Simulation summary

When monoclinic Ca2GdMoO6 in P21/c is calculated with r²SCAN+U, the Weiss constant θ is 0.49 K.
We ran DFT-r2SCAN on orthorhombic YZr4N6 in Cmcm and found that its reflectivity for light of wavelength 450 nm is 27 %, its reflectivity for light of wavelength 550 nm is 20 %, its reflectivity for light of wavelength 633 nm is 15 % and its reflectivity for light of wavelength 650 nm is 14 %.
We ran DFT-r2SCAN on trigonal BaPdUO6 in P-31c and found that its in-plane electron effective mass m*_ab is 6.5 mₑ and its m_e* along c is 12 mₑ.
When AgMnZrS4 in Imma is calculated with DFT-r2SCAN, the effective electron mass in the a direction is 0.78 mₑ, the m_e* along c is 0.84 mₑ and the electron m* (∥ b) is 2.0 mₑ.